Calculated properties

crystal & system & method & remark & E$_{B}$(W 4f7/2) (E$_{F}$ = 0, calibrated to one experimental line) [eV] & ΔBE(W 4f7/2) vs. the substrate peak [eV] \\
\hline
W(110) (clean surface) & surface W atom (bonded to 10 W, and to Cl of the adsorbate; level with the adsorbate-free surface's top heavy atom; one of 2 alike) beside reacted SiCl2 (split into ClSi (on W) and Cl (on W)), θ = 0.88 nm⁻² & RPBE ΔSCF on r²SCAN+rVV10 geometries & its lab check passed, but had no case like this; other products may be lower & 31.23 & -0.17 \\